CaZrFe2Si2C (space group Cm, No. 8) by r2SCAN meta-GGA → formation enthalpy -0.43 eV atom⁻¹
ZnIn2Te3S (space group P1, No. 1) by r²SCAN+rVV10 → formation enthalpy -0.54 eV atom⁻¹
Ni12ZnIn3 (space group P4/mmm, No. 123) by r2SCAN meta-GGA → formation enthalpy -0.05 eV atom⁻¹
SrS2 (strontium disulfide) (space group C2/c, No. 15) by r²SCAN+rVV10 → formation enthalpy -1.64 eV atom⁻¹
CrRuP (space group Pnma, No. 62) by r2SCAN meta-GGA → formation enthalpy -0.63 eV atom⁻¹
Sc3Pd12Zn (space group P4/mmm, No. 123) by r2SCAN meta-GGA → formation enthalpy -0.73 eV atom⁻¹
Sr2MnPt4Ge3 (space group P-4m2, No. 115) by r2SCAN meta-GGA → formation enthalpy -0.84 eV atom⁻¹
Sc2Co3Cu4 (space group Fmmm) by r2SCAN meta-GGA → formation enthalpy -0.22 eV atom⁻¹
Cs2Mg2Te3 (space group C2/m) by r²SCAN+rVV10 → formation enthalpy -1.21 eV atom⁻¹
BaCuTaSe4 (space group P2_1/m, No. 11) by r²SCAN+rVV10 → formation enthalpy -1.13 eV atom⁻¹
LiBaAgSiS4 (space group I-4, No. 82) by r2SCAN meta-GGA → formation enthalpy -1.33 eV atom⁻¹
IrGeAs (space group P2_1/c, No. 14) by r2SCAN meta-GGA → formation enthalpy -0.41 eV atom⁻¹
TiCu3Al2 (space group P6_3/mmc, No. 194) by r2SCAN meta-GGA → formation enthalpy -0.28 eV atom⁻¹
SbH2Cl6 (space group C2/c, No. 15) by r²SCAN+rVV10 → formation enthalpy -0.77 eV atom⁻¹
Fe2NbBr8 (space group C2/m, No. 12) by r²SCAN+U+rVV10 → formation enthalpy -0.81 eV atom⁻¹
Ba3Rh4Ga4 (space group I-43m, No. 217) by r2SCAN meta-GGA → formation enthalpy -0.62 eV atom⁻¹
C12H12Br6N6Re (space group P-1, No. 2) by r²SCAN+rVV10 → formation enthalpy -0.10 eV atom⁻¹
V3Ru4Si (space group R-3m) by r2SCAN meta-GGA → formation enthalpy -0.49 eV atom⁻¹
Mg2RhCu2 (space group R-3m) by r2SCAN meta-GGA → formation enthalpy -0.18 eV atom⁻¹
Ba6RhAu2S (space group R3) by r2SCAN meta-GGA → formation enthalpy -0.81 eV atom⁻¹
Sr3MgAg3 (space group C2/m) by r2SCAN meta-GGA → formation enthalpy -0.25 eV atom⁻¹
MgHgSe2 (space group Pmn2_1, No. 31) by r²SCAN+rVV10 → formation enthalpy -0.83 eV atom⁻¹
SbCl3F6 (space group Cmce, No. 64) by r²SCAN+rVV10 → formation enthalpy -1.67 eV atom⁻¹
CsAlSi (space group P4/nmm, No. 129) by r²SCAN+rVV10 → formation enthalpy -0.14 eV atom⁻¹
C10H5Ag2N3O4 (space group Cc, No. 9) by r²SCAN+rVV10 → formation enthalpy -0.28 eV atom⁻¹
Li4Sr2PbGe (space group Pmm2, No. 25) by r2SCAN meta-GGA → formation enthalpy -0.50 eV atom⁻¹
Mg3Cu2Zn9 (space group Immm) by r2SCAN meta-GGA → formation enthalpy -0.08 eV atom⁻¹
RbGaBr3 (space group P2_1/c, No. 14) by r²SCAN+rVV10 → formation enthalpy -1.38 eV atom⁻¹
RbNaNiP2 (space group Cmcm) by r2SCAN meta-GGA → formation enthalpy -0.57 eV atom⁻¹
CsCl-type rubidium iodide (space group Pm-3m, No. 221) by r²SCAN+rVV10 → formation enthalpy -1.71 eV atom⁻¹ [experiment: RbI (Fm-3m): formation enthalpy = -328.4 kJ/mol, or -1.702 eV/atom (298 K)]
TaNiPd2 (space group Pmmn, No. 59) by r2SCAN meta-GGA → formation enthalpy -0.39 eV atom⁻¹
Sc4Pt5Ag (space group P4/mmm, No. 123) by r2SCAN meta-GGA → formation enthalpy -1.12 eV atom⁻¹